Computed values

1. CdAuF5 (P-1), at the lattice parameters of CaAuF5: GGA-PBEsol computed E_g 2.02 eV
2. SnHgZn2S4 (I-42m): GGA-PBEsol reciprocal of the direction-averaged inverse hole effective mass 1.250 m0
3. ScOBr (C2/m), on the lattice of ScOI: r²SCAN+D3(BJ) average nearest-neighbor distance ⟨d_NN⟩ 2.352 Å, mean radius of the first coordination shell around the bromine site 3.565 Å
4. AgF2H (R-3m): GGA-PBEsol CBM effective mass 0.55 m0
5. Pb3SnTe4 (C2/m), +1% (001) biaxial strain: GGA-PBEsol (remark: doubtful) reciprocal of the direction-averaged inverse hole effective mass 0.082 m0
6. Ca2PtPdPb4 (Amm2): MS1 (remark: doubtful: it includes the strain energy of another functional's geometry) ΔE_f -0.57 eV/atom
7. CsNpCuS3 (Cmcm), +2% [010] uniaxial strain: GGA-PBEsol longest S–neighbour distance in the first coordination sphere 2.642 Å, mean strain normal to the load axis -0.297 %
8. monoclinic W18O49, +1.5% equibiaxial strain in (001), other strain components zero: PET-MAD-S 1.6 (machine-learned potential) energy difference ΔE with respect to the unstrained lattice 8.873 meV per atom, ⟨σ_∥⟩ (tension positive) 6.998 GPa
9. Cs2KVI6 (Fm-3m): AM05 spin polarization around the Fermi energy 100 %, maximum spin magnetic moment on a single atom 2.173 Bohr magnetons
10. AgAl3 (P63/mmc): r²SCAN calculated density 4.379 g/cm3, average nearest-neighbor distance ⟨d_NN⟩ 2.639 Å, a 4.501 Å, lattice parameter c 8.162 Å, ⟨d_NN⟩ (Ag site, 11-fold coordination) 2.806 Å
11. C7H8Se (P21), at p = 0.5 GPa: r²SCAN+D3(BJ) computed E_g^dir 3.272 eV
12. chalcopyrite CdSiAs2 (I-42d), -1.5% biaxial strain in the (100) plane: r²SCAN CBM effective mass 0.08 m0
13. PdAu2Sn4 (R-3m), on the lattice of PdAu2In4: GGA-PBEsol N(E) within ~0.2 eV of E_F 0.402 states/eV per atom
14. YbFCl (P4/nmm): Hartree-Fock (remark: 4f levels left out) median energy of optical excitations 20.54 eV
15. Ca2TeCl2 (P-3m1): r²SCAN+D3(BJ) CBM effective mass 0.54 m0
16. Mg3CdHgSeTe4 (Cm): r²SCAN ΔE_f -0.82 eV/atom
17. Ti5RuFe4 (P4/mmm): GGA-PBEsol a 2.946 Å, lattice parameter c 14.69 Å, calculated density 7.343 g/cm3, average nearest-neighbor distance ⟨d_NN⟩ 2.543 Å
18. Sc3CoPb3Ge2 (P-62m), at the lattice parameters of Sc3CoGa3Ge2: r²SCAN N(E) within ~0.2 eV of E_F 0.554 states/eV per atom, elastic stiffness coefficient c11 183.5 GPa, elastic stiffness coefficient c12 352.8 GPa, elastic stiffness coefficient c13 129.5 GPa, elastic stiffness coefficient c33 245.3 GPa, elastic stiffness coefficient c44 43.98 GPa
19. PoSbBr (P3m1): HSE06+D3(BJ) ΔE_f -0.43 eV/atom
20. Zr2Mo2CrC5 (R3m), +2% uniaxial strain along [0001], other dimensions held: HSE net spin moment 0.21 μB/atom
21. TlYbF3 (Pm-3m): GGA-PBEsol (remark: doubtful: two programs disagree under PBEsol) ΔE_f -3.25 eV/atom
22. Ca2IrGaO6 (C2/m): r²SCAN ΔE_f -2.15 eV/atom
23. Ba2Pt2Pd2Sb3 (I-4m2): r²SCAN bulk elastic modulus 81 GPa
24. PdTe5 (C2/m), -2% (001) biaxial strain: r²SCAN a 7.813 Å, unit-cell parameter b 4.022 Å, lattice parameter c 11.16 Å, calculated density 7.059 g/cm3, average nearest-neighbor distance ⟨d_NN⟩ 2.817 Å, distance from tellurium to the closest atom in its first coordination shell 2.679 Å
25. BaPb2Te3 (P-3m1): PET-MAD-S 1.6 (machine-learned potential) V/N 37.7 Å3/atom
26. Ir5Ru7 (P3m1): GGA-PBEsol ΔE_f -0.03 eV/atom
27. Ba2MgSe2F2 (P-4m2): GLLB-SC CBM effective mass 0.40 m0
28. HgZnSe2 (Cm), ordering with Pm symmetry, 50% of pairs unlike: vdW-DF-cx (remark: doubtful: it includes the strain energy of another functional's geometry) energy relative to the R3m ordering 0.007 meV per atom
29. SnSe (P-6m2): GGA-PBEsol ΔE_f -0.32 eV/atom [measured: SnSe (Pnma): formation enthalpy = -88.7 kJ/mol (298.15 K)]
30. Ta3Co2Cu3 (P-62m): MACE-MPA-0 (machine-learned potential) shear modulus (VRH average) 62.23 GPa, Young's modulus (Voigt–Reuss–Hill average) 165.9 GPa, elastic stiffness coefficient c11 250.3 GPa, elastic stiffness coefficient c12 107.5 GPa, elastic stiffness coefficient c13 140.8 GPa, elastic stiffness coefficient c33 209.4 GPa
31. Ti3Mo5 (Imm2): r²SCAN N(E) within ~0.2 eV of E_F 1.085 states/eV per atom
32. MnCo2Ni (P4/mmm): MS1 computed E_g 0.00 eV